Computed values

Formula, Space group, Case, Functional, Remark, Result, lab value
Zn₂P, No. 225, -, r2SCAN+rVV10, -, formation energy per atom 0.10 eV per atom, -
GaAu₂Mn, No. 225, +2.4% uniaxial strain along [110], r2SCAN meta-GGA, -, mass density 13.11 g/cc; average nearest-neighbor distance 2.774 Å; shortest center-to-vertex distance in the Au coordination polyhedron 2.774 Å; distance from Au to its farthest first-shell neighbor 2.778 Å; mean lateral strain ε_lat -1.116 %, -
YPd2Al, P63/mmc, at 12 GPa, HSE06 hybrid DFT, without LO-TO splitting, ω_max(Γ) 326 cm^-1, -
NbWS₂Se₂, No. 187, -, PBEsol+DMFT, -, largest long-lived d-shell local moment in the paramagnetic state 0.245 μB; instantaneous d-shell moment (maximum over sites) 1.707 μB; quasiparticle mass renormalization 1.132, -
KLi2Sb, Fm-3m, -, HSE12, -, atomic volume 23.1 Å³/atom, -
SrSbH, No. 11, -, HSE06 hybrid DFT, -, calculated band gap E_g 0.62 eV, -
PdMoNb, No. 129, -, HSE06 hybrid DFT, without LO-TO splitting, ω_max(Γ) 282 cm^-1, -
Sn3C3Si2, P3m1, -, MACE-MPA-0 (machine-learned potential), -, bulk elastic modulus 105 GPa, -
SnCuPTe, No. 160, -, vdW-DF-cx, doubtful: it includes the strain energy of another functional's geometry, formation energy per atom -0.04 eV per atom, -
cubic barium difluoride, No. 225, started as fluorite, DFT (PBEsol), -, formation energy per atom -3.93 eV per atom, formation enthalpy = -1209 kJ/mol (fluorite)
GaIn₂Cd₃As₃S₃, No. 8, -, LC-ωPBE, -, calculated band gap E_g 5.39 eV, -
Al₅PtRu₄, No. 123, -, DFT (PBEsol), -, mean density of states in a window of roughly ±0.2 eV centred on E_F 0.617 states/eV per atom; Hill-averaged shear modulus G_H 103.0 GPa; VRH Young's modulus 266.9 GPa; C11 311.9 GPa; C12 180.3 GPa; C13 155.6 GPa, -
InCu₂Hf, No. 225, -, rSCAN, -, atomic volume 16.0 Å³/atom, -
Ca₆Si₂SO, No. 12, -, DFT-LDA, -, atomic volume 22.8 Å³/atom, -
Zn₂RhBa, No. 166, -, r2SCAN meta-GGA, without LO-TO splitting, ω_max(Γ) 195 cm^-1, -
AlSiS₃, No. 12, -, PBEsol+D3(BJ), doubtful: it includes the strain energy of another functional's geometry, formation energy per atom -0.80 eV per atom, -